Computed values

Formula & Symmetry & Case & Functional & Remark & Theoretical direct band gap [eV] \\
\hline
C$_{10}$H$_{22}$MgN$_4$O$_{16}$P$_4$ & P$\bar{1}$ & - & r2SCANh & - & 5.506 \\
Cs$_2$Hg$_2$Br$_2$I$_3$Cl & Pm & +1.6% uniaxial strain along [001], other dimensions held & GW (G₀W₀@HSE06) & doubtful: the cell may not be fully relaxed & 4.358 \\